MgFr$_{2}$F$_{4}$ (space group I4/mmm), (100)-oriented surface, 6.3 Å slab
functional: hybrid DFT (HSE06)
surface energy per unit area: 0.31 J/m2

Sn$_{2}$Ru (space group I4/mcm), substitutional palladium on the ruthenium site, on 1 of 8 sublattice sites
functional: DFT-PBEsol
N(E) within ~0.4 eV of E$_{F}$: 0.581 states/eV per atom

Al$_{12}$Ni (space group Im-3), (001)-oriented surface, 3.7 Å slab
functional: DFT (r2SCAN)
N(E) within ~0.2 eV of E$_{F}$: 0.358 states/eV per atom

NbTa$_{2}$CrC$_{4}$ (space group R3m), substitutional zirconium on the niobium site, on 1 of 4 sublattice sites
functional: PET-OMat-S (machine-learned potential)
substitutional energy: -0.92 eV

Ag$_{3}$PdHf$_{2}$ (space group P4mm), neutral hafnium vacancy (next to 9 Ag and 1 Pd), 24-site supercell, all Δμ = 0 relative to the elemental phases
functional: r²SCAN+SOC
E$_{form}$: 1.38 eV

γ′-AlNi$_{3}$ (space group Pm-3m), substitutional copper on the nickel site, on 1 of 24 sublattice sites
functional: DFT (r2SCAN)
N(E) within ~0.4 eV of E$_{F}$: 0.615 states/eV per atom
spin polarization P close to the Fermi level: -49.49 %
net spin magnetisation per cell: 6.405 μ_B
largest local magnetic moment (spin contribution): 0.403 μ_B

MoYN$_{3}$ (space group Pmc2$_{1}$)
functional: DFT-PBEsol
calculated energy band gap: 1.08 eV

AlCuCl$_{4}$ (space group I-4), substitutional germanium on the aluminum site, on 1 of 5 sublattice sites
functional: DFT-PBEsol
remark: doubtful
cell parameter a: 5.524 Å